Computed values

Task: estimate the VASP (RPBE) result for the Pt(111) surface.
Answer: d-band centre (εd) -1.98 eV, lowest second-layer exchange energy 0.00 eV and oxygen reduction overpotential 0.635 V

Task: estimate the DFT (r2SCAN) result for Al4AuRh5 (space group No. 123).
Answer: enthalpy of formation -0.93 eV atom⁻¹

Q: What does DFT (r2SCAN) give for RbGaO2 (space group I-42d)?
A: The ρ is 4.79 g/cm^3, the E_compound − E_competing phases is -82 meV atom⁻¹ and the atomisation energy per atom is 4.33 eV atom⁻¹.

Q: What does r2SCAN+rVV10 give for Va_N⁰ in InCaN (space group No. 129) (N-rich)?
A: The E_form is 0.64 eV.

Task: estimate the r2SCAN+rVV10 result for the Pb2Pd2As(0 1 0) surface (space group No. 36).
Answer: specific surface energy 0.31 J m-2

Task: estimate the DFT (r2SCAN) result for LaRh3Al2 (space group P6/mmm).
Answer: magnetization M 0.00 μ_B/atom

Task: estimate the r2SCAN+U result for Fe2BaKO6 (space group No. 166).
Answer: E_compound − E_competing phases 61 meV atom⁻¹

Task: estimate the DFT (r2SCAN) result for Au2CaS2 (space group No. 141).
Answer: enthalpy of formation -0.97 eV atom⁻¹

Task: estimate the r2SCAN+rVV10 result for Tl2TeI4 (space group No. 139).
Answer: enthalpy of formation -0.44 eV atom⁻¹

Q: What does DFT (r2SCAN) give for Eu2O2S (space group P-3m1)?
A: The site magnetic moment (max.) is 6.02 Bohr magnetons, the magnetisation μ0M is 1.59 T, the absolute spin polarisation at the Fermi level is 100 % and the energy change from FM to the most stable non-FM ordering is 10 meV per magnetic atom.

Q: What does DFT (r2SCAN) give for CuYSe2 (space group No. 10)?
A: The enthalpy of formation is -1.43 eV atom⁻¹.

Task: estimate the HSE06+D3 result for Ga2HgSe2S2 (space group No. 5).
Answer: computed smallest direct gap 2.26 eV and ρ 5.74 g/cm^3

Task: estimate the HSE (33% exact exchange) defect energies in mass action result for a crystal of CuBr grown at anion share 1 and a temperature of 200 °C, with lithium doping of 10^15.1 per cm³ (remark: a lower limit).
Answer: log₁₀(solubility/cm⁻³) 21.50

Q: What does DFT (r2SCAN) give for MoN2 (space group P63/mmc)?
A: The mean atomic volume is 9.4 Å³/atom.

Q: What does DFT (r2SCAN) give for GaIr3La2 (space group No. 166)?
A: The magnetization M is 0.00 μ_B/atom.

Q: What does Band-to-band tunnelling model with HSE06 gap and PBE momentum matrix elements give for a 4H-Al3GaN4 drift region 3.2 µm thick with a doping level of 2 × 10¹⁵ cm⁻³?
A: The log10 of the tunneling current at the breakdown voltage is -11.8 A/cm².

Q: What does DFT (r2SCAN) give for Rh3Ga3Ge4 (space group R-3m)?
A: The magnetization M is 0.00 μ_B/atom.

Task: estimate the DFT (r2SCAN) result for Ta3NiS6 (space group No. 182).
Answer: mean atomic volume 17.3 Å³/atom

Q: What does DFT (r2SCAN) give for the CuBaSi(1 1 0) surface (space group No. 198)?
A: The specific surface energy is 0.72 J m-2.

Task: estimate the the learned potential PET-OMATPES, at its own relaxed structure and not DFT's result for NiBiBa2O6 (space group No. 225).
Answer: MLIP-relaxed volume 13.69 Å³/atom, E_f (MLIP energies, MLIP-relaxed geometries) -1.918 eV atom⁻¹ and machine-learned force field energy above the hull of competing phases at MLFF-optimised geometries 72 meV atom⁻¹

Q: What does our DFT code (r2SCAN) give for 10^20.3 cm⁻³ Ga-doped germanium grown at a temperature of 700 °C (remark: in holes, at the solubility limit)?
A: The log10 of the doping limit in cm⁻³ is 20.82.

Task: estimate the hybrid DFT (HSE06) result for ZrAg2Cs2Te4 (space group No. 21).
Answer: computed energy gap 1.98 eV

Q: What does DFT (r2SCAN) give for MgTiIr2Sb2 (space group P-4m2)?
A: The ρ is 9.77 g/cm^3, the E_compound − E_competing phases is 32 meV atom⁻¹, the atomisation energy per atom is 4.97 eV atom⁻¹ and the DOS at the Fermi level is 0.45 per eV per atom.

Q: What does r2SCAN+D4 give for ZrNBr (space group Pmmn)?
A: The ρ is 4.69 g/cm^3 and the E_compound − E_competing phases is 33 meV atom⁻¹.

Q: What does r2SCAN+rVV10 give for copper zinc silicon selenide (space group No. 62)?
A: The mean atomic volume is 21.2 Å³/atom.

Task: estimate the hybrid DFT (HSE06) result for TaTe2I2 (space group No. 2).
Answer: computed smallest direct gap 1.09 eV

Q: What does DFT (r2SCAN) give for La3Si6N11 (space group No. 100)?
A: The computed energy gap is 3.45 eV.

Task: estimate the DFT (PBE) result for InLaS2 (space group No. 166).
Answer: mean atomic volume 29.3 Å³/atom

Task: estimate the DFT (r2SCAN) result for InCdAgS3 (space group No. 1).
Answer: enthalpy of formation -0.64 eV atom⁻¹

Q: What does DFT (PBE) give for the (100) surface of Ba2Ir (space group I4/mcm)?
A: The E_vac − EF is 2.31 eV.

Q: What does hybrid DFT (HSE06) give for PaAg3Te4 (space group No. 215)?
A: The computed smallest direct gap is 1.28 eV.

Task: estimate the DFT (r2SCAN) result for HfMoGe (space group Pnma).
Answer: ρ 11.25 g/cm^3, E_compound − E_competing phases -41 meV atom⁻¹, atomisation energy per atom 5.88 eV atom⁻¹ and DOS at the Fermi level 0.36 per eV per atom